MoCl3 adsorbed on the Mo(111) surface
functional: rev-vdW-DF2
remark: some starts fell apart, so it may be short-lived
minimum Mo-Mo bond length between adsorbate and surface: 2.52 Å
minimum adsorbate–surface Cl–Mo distance: 2.39 Å
maximum Mo-Cl bond length within the adsorbate: 2.57 Å

CaIn2Pt (Cmcm, No. 63), r2SCAN cell and atomic positions, with b > c > a
functional: r2SCAN meta-GGA
ballistic conductance per unit area across the (001) plane: 0.560 ×10¹⁵ S/m²
ballistic conductance per unit area across the (100) plane: 0.497 ×10¹⁵ S/m²
ballistic conductance per unit area across the (010) plane: 0.360 ×10¹⁵ S/m²
ballistic conductance per unit area across the (110) plane: 0.482 ×10¹⁵ S/m²
ballistic conductance per unit area across the (101) plane: 0.504 ×10¹⁵ S/m²
ballistic conductance per unit area across the (011) plane: 0.522 ×10¹⁵ S/m²

initially bare Ge(100), with buckled dimers (p(2×2)), after adsorbing 1.6 HCl per nm², removal of one surface atom as GeCl2(g), 1.28 nm² cell
functional: r2SCAN+rVV10
remark: not checked against measurements; an upper bound
removal energy of the most easily removed site found, with surface species providing any ligands: 3.96 eV

In-Ga-Zn oxide (amorphous, 2:2:1 metal atomic ratio), O atom (bonded to 1 In and 2 Ga; 3.57 Å from the defect) at interstitial H (charge +1; as a hydroxyl; nearest metals Zn at 2.4 Å, Zn at 2.6 Å, In at 2.7 Å, In at 2.7 Å and In at 2.8 Å)
functional: LAK on r2SCAN geometries
remark: such values missed their lab check; a learned potential made the glass
electric quadrupole coupling constant C_Q of the O-17 nucleus: 4.95 MHz

the gas-phase dissociative electron attachment e⁻ + ZnCl(NEt2) → ZnCl⁻ + NEt2
functional: r2SCAN-D4//ωB97X-D3(BJ)
remark: not checked against measurements
minimum energy thermochemically required for the reaction at 0 K: 0.74 eV

tricobalt boride (Pnma, No. 62)
functional: rev-vdW-DF2
remark: not checked against measurements
formation enthalpy at 298 K including harmonic vibrational contributions: -0.189 eV/atom

amorphous HfO2 surface with an OH density of 6.7 nm⁻², reaction O-H* + Hf(OtBu)4 → O-Hf(OtBu)3* + tBuOH (Hf(OtBu)4 = tetrakis(tert-butoxo)hafnium) at a full inhibitor layer of butylphosphonic acid (bound by BuPO3H2 + OH* → PC4H10O3* + H2O; 3.3 per nm²), cell footprint 1.19 nm², gas pressure set to 10 Pa
functional: transition-state theory on ωB97M-V//r2SCAN+rVV10
remark: not checked against measurements; crowded by its periodic images; from a constrained structure, not a true saddle; one patch of a glass that a learned potential made; other bonds change too; the final products' energy is unknown; with estimated vibrations
log10(net TOF / s⁻¹) at 150 °C, without competing reactions: -73.5
log10(net TOF / s⁻¹) at 250 °C, without competing reactions: -61.0
log10(net TOF / s⁻¹) at 350 °C, without competing reactions: -52.5

gaseous PtI3, name: platinum triiodide
functional: binary-encounter-Bethe (BEB) theory on Hartree-Fock orbitals with an ωB97M-V threshold
remark: not checked against measurements; Hartree-Fock's electronic state may differ from DFT's
Maxwell-averaged electron ionisation rate coefficient ⟨σv⟩ at T_e = 2 eV: 8.8e-16 m³/s
Maxwell-averaged electron ionisation rate coefficient ⟨σv⟩ at T_e = 3 eV: 6.5e-15 m³/s
Maxwell-averaged electron ionisation rate coefficient ⟨σv⟩ at T_e = 5 eV: 3.7e-14 m³/s
Maxwell-averaged electron ionisation rate coefficient ⟨σv⟩ at T_e = 10 eV: 1.7e-13 m³/s

the gas-phase ion-pair formation e⁻ + Mo(CO)(NH3) → Mo(NH3)⁻ + CO⁺ + e⁻
functional: r2SCAN-D4//ωB97X-D3(BJ)
remark: not checked against measurements
minimum energy thermochemically required for the reaction at 0 K: 15.14 eV

amorphous SiO2 surface with an OH density of 4.1 nm⁻², tris(acetylacetonato)iridium adsorbed on a full inhibitor layer of (dimethylamino)trimethylsilane (bound by SiMe3(NMe2) + H* → SiC3H9* + C2H7N; 2.8 per nm²), cell footprint 1.45 nm², gas pressure set to 10 Pa
functional: transition-state theory on rev-vdW-DF2//r2SCAN+rVV10
remark: not checked against measurements; crowded by its periodic images; one patch of a glass that a learned potential made; the slab has a lower form; with estimated vibrations
log10(θ) at adsorption-desorption equilibrium for the intact molecule, 250 °C, reactions ignored: -8.4

a-InGaZnO4 (cooling rate 3 K/ps), O atom (neighbours Ga at 1.95 Å (which has 5 O), Zn at 2.00 Å (5 O), In at 2.15 Å (5 O), In at 2.37 Å (6 O)), no defects, quench #1
functional: r2SCAN ΔSCF
remark: not checked against measurements; a learned potential made the glass
core-electron binding energy shift ΔCEBE of O 1s from the O mean in the defect-free film: -0.28 eV

interstitial hydrogen near the interfaces of SiO2 with the two polar faces of GaN, 3.4 Å into the amorphous SiO2 from interface 2, the N face, (000-1), of GaN against SiO2, bonded to 1 O at charge +1, bonded to 1 Ga at charge -1, Fermi level at the VBM of GaN, against H2 molecules
functional: HSE06 hybrid DFT
remark: one site in one model; includes a wider rearrangement of the stack; not checked against measurements
formation energy for a defect charge of -1: 3.42 eV

CCOH adsorbed on Ru(0001)
functional: rev-vdW-DF2
net atoms-in-molecules (AIM) charge of the adsorbate: -0.73 e
ΔΦ_ads at an area of 1.02 nm² per adsorbate: -0.10 eV
highest harmonic wavenumber of the adsorbate: 3605 cm⁻¹

O-deficient site (V_O) with added H close to the a-Al2O3/a-InGaZnO4 interface, within non-crystalline Al2O3, 2.0 Å from interface no. 2
functional: r2SCAN meta-GGA
remark: one site in one model; a lower structure may be missing; the passivant doesn't stay bonded at the defect; a nearby site is lower; a lower state of another sort isn't counted; includes a wider rearrangement of the stack; not checked against measurements
binding energy with respect to atomic H (positive = exothermic binding) at E_F = E_V of amorphous InGaZnO4: 4.43 eV
binding energy E_b referenced to an isolated H atom, positive for a bound state, for the Fermi level at the middle of the amorphous InGaZnO4 band gap: 3.68 eV
hydrogen binding energy (positive when bound, relative to the free atom) for E_F at the bottom of the conduction band of amorphous InGaZnO4: 2.92 eV

reaction Ir(acac)* → Ir* + acac* on Si-terminated IrSi(011) (axes b < a < c), acac: acetylacetonate
functional: RPBE//rev-vdW-DF2
remark: this method puts whole depositions too far uphill
reaction energy with each species adsorbed separately: 0.48 eV

alpha-aluminium oxide (R-3c, No. 167), H-H pair (H(i)–H(i)), charge -1, spin 1/2, about C1 symmetry, nucleus: H with 2 Al at 1.91 to 1.94 Å and 6 O at 2.01 to 2.05 Å, part of the defect and with the most spin
functional: HSE06 hybrid DFT
remark: this charge is never the stable one
isotropic ¹H HFCC a_iso: 1413 MHz
¹H dipolar hyperfine coupling T (A∥ = a_iso + 2T): 8.31 MHz
site spin magnetisation (Voronoi-cell integration): 0.656 electrons
N_s↑ − N_s↓ in the atom's PAW sphere: 0.367 electrons
N_p↑ − N_p↓ in the atom's PAW sphere: 0.001 electrons

otherwise bare Si(001)-2×1 surface with a full top layer of As atoms, reaction Sb (adatom) + As (top layer) → Sb (top layer) + As (adatom) (an adatom's exchange into the top layer), 2.36 nm² supercell
functional: RPBE//r2SCAN+rVV10
remark: not checked against measurements; a lower path may exist
activation energy: 1.45 eV
ΔE‡_rev: 0.31 eV

pair of neutral Ne and Lu atoms in vacuum, lowest electronic state found, relative to the separated-atom limit
functional: scalar-relativistic ωB97M-V
remark: not checked against measurements
interatomic potential at 3.25 Å: 0.037 eV

4H-carborundum, H-N pair (H(i)–N(C)), quasi-cubic C site, spin moment 1 μB in charge state +1 and 0 μB in charge state 0
functional: r2SCAN meta-GGA
remark: one charge is never the lowest (negative U); such values missed their lab check
ΔE_rel at q = +1, initial geometry q = 0: 0.42 eV
Huang–Rhys S of the final charge state +1 after a vertical transition at the geometry of charge state 0: 6.5
ħΩ (charge +1, +1/0 configuration coordinate): 57 meV
ΔE_rel at q = 0, initial geometry q = +1: 0.74 eV
Huang–Rhys S of the final charge state 0 after a vertical transition at the geometry of charge state +1: 9.8
ħΩ (charge 0, +1/0 configuration coordinate): 72 meV

formation of MoH(SiH3O)F4 from MoOF4 and SiH4 via gas-phase addition
functional: transition-state theory with Eckart tunneling on PW6B95-D3(BJ)//ωB97X-D3(BJ)
remark: not checked against measurements; may be far slower at low pressure
log₁₀ of the rate coefficient in cm³ molecule⁻¹ s⁻¹ at 100 °C in the high-pressure limit: -31.6
log₁₀ of the rate coefficient in cm³ molecule⁻¹ s⁻¹ at 200 °C in the high-pressure limit: -27.6
log₁₀ of the rate coefficient in cm³ molecule⁻¹ s⁻¹ at 300 °C in the high-pressure limit: -24.9
log₁₀ of the rate coefficient in cm³ molecule⁻¹ s⁻¹ at 400 °C in the high-pressure limit: -23.1

gold (Fm-3m, No. 225), suspended (110)-oriented film, 0.73 nm in thickness,, 5 monolayers, 300 K, transport along [1-10]
functional: PBEsol + non-self-consistent spin-orbit coupling on rescaled r2SCAN geometries
remark: not checked against measurements
width-normalised ballistic conductance for a chemical potential shift of -0.2 eV: 8.97 G₀/nm
width-normalised ballistic conductance for a chemical potential shift of -0.1 eV: 9.16 G₀/nm
width-normalised ballistic conductance for a chemical potential shift of +0.1 eV: 9.34 G₀/nm
width-normalised ballistic conductance for a chemical potential shift of +0.2 eV: 8.85 G₀/nm

gas-phase reaction CaBr2 → CaBr + Br
functional: CCSD(T)//PBE0-D3(BJ)
remark: not checked against measurements
BDE at 298 K: 422.3 kJ/mol

zinc-blende cadmium(II) sulfide, substitutional Ge impurity at the S site
functional: r2SCAN meta-GGA
remark: the spin is unsure
no. of unpaired e⁻ (charge +4): 0.0
no. of unpaired e⁻ (charge +2): 0.0
no. of unpaired e⁻ (charge 0): 2
no. of unpaired e⁻ (charge -1): 1
μ_Ge in the PAW sphere at defect charge state q = 0: 0.53 Bohr magnetons
μ_Ge in the PAW sphere at defect charge state q = -1: 0.26 Bohr magnetons

the reaction cyclo[C(CH2)CHCHCHCH]* → cyclo[C(CH)CHCHCHCH]* + H* on Ir(111)
functional: optB88-vdW//rev-vdW-DF2
remark: the same calculation in rev-vdW-DF2 missed its lab check
forward activation barrier from the adsorbed reactant: 1.21 eV
saddle-point energy with respect to the gaseous reactant: -2.30 eV